r²SCAN run on K2PdO2 in Immm finished: ρ_calc = 4.48 g/cm³, E_compound − E_competing phases = -75 meV/atom, cohesive energy = 3.48 eV per atom; vs measured: density 4.44 g/cm³ (X-ray density, X-ray diffraction)
r2SCAN+U run on LaCrTeO₆ in P3̄1c, #163 finished: ρ_calc = 5.70 g/cm³, E_compound − E_competing phases = -32 meV/atom
r²SCAN run on Y₅S₇ in C2/m, #12 finished: ρ_calc = 4.04 g/cm³, E_compound − E_competing phases = 1 meV/atom, cohesive energy = 5.84 eV per atom, DOS at the Fermi level = 0.12 per eV per atom; vs measured: density 4.18 g/cm³ (X-ray)
r2SCAN+rVV10 run on tristrontium aluminate (Sr₃Al₂O₆) in R3̄c, #167 finished: ρ_calc = 4.10 g/cm³, E_compound − E_competing phases = 22 meV/atom, cohesive energy = 6.00 eV per atom
r²SCAN run on Fe21Al2B6 in Fm-3m finished: ρ_calc = 7.05 g/cm³, E_compound − E_competing phases = 44 meV/atom, cohesive energy = 5.07 eV per atom, DOS at the Fermi level = 0.60 per eV per atom
r2SCAN+rVV10 run on defect stannite HgIn₂Te₄ finished: ρ_calc = 6.36 g/cm³, E_compound − E_competing phases = -16 meV/atom, cohesive energy = 2.65 eV per atom; vs measured: HgIn2Te4 (defect chalcopyrite (uncertain), I-4): density 6.3 g/cm³
r2SCAN+U+rVV10 run on ScMoO₂ in C2/c, #15 finished: ρ_calc = 5.18 g/cm³, E_compound − E_competing phases = 272 meV/atom
r2SCAN+D4 run on alpha-lithium ditellurite finished: ρ_calc = 4.70 g/cm³, E_compound − E_competing phases = -4 meV/atom
r2SCAN+rVV10 run on Y₂GaTe in P6₃/mmc, #194 finished: ρ_calc = 5.58 g/cm³, E_compound − E_competing phases = 184 meV/atom, cohesive energy = 4.58 eV per atom, DOS at the Fermi level = 0.49 per eV per atom
r²SCAN run on La₃BO₃N₂ in Pnma, #62 finished: ρ_calc = 6.43 g/cm³, E_compound − E_competing phases = 7 meV/atom, cohesive energy = 6.74 eV per atom
r²SCAN run on La2Sn2O7 in Fd-3m finished: ρ_calc = 6.74 g/cm³, E_compound − E_competing phases = -120 meV/atom, cohesive energy = 5.90 eV per atom
r²SCAN run on Cu₂InO₄ in I4₁/a, #88 finished: ρ_calc = 7.04 g/cm³, E_compound − E_competing phases = 2 meV/atom, cohesive energy = 4.18 eV per atom
optB86b-vdW run on tetragonal LaBiOS₂ finished: ρ_calc = 6.25 g/cm³, E_compound − E_competing phases = 1 meV/atom
r²SCAN run on clinopyroxene MgGeO3 in C2/c finished: ρ_calc = 4.43 g/cm³, E_compound − E_competing phases = -8 meV/atom, cohesive energy = 5.17 eV per atom; vs measured: MgGeO3 (ilmenite, R-3): density 4.97 g/cm³
r2SCAN+rVV10 run on scheelite-type barium molybdate(VI) finished: ρ_calc = 5.00 g/cm³, E_compound − E_competing phases = -92 meV/atom, cohesive energy = 6.06 eV per atom; vs measured: density 4.975 g/cm³ (scheelite)
r2SCAN+rVV10 run on Tb3MgIn2 in P-3m1 finished: ρ_calc = 7.73 g/cm³, E_compound − E_competing phases = 16 meV/atom, DOS at the Fermi level = 0.59 per eV per atom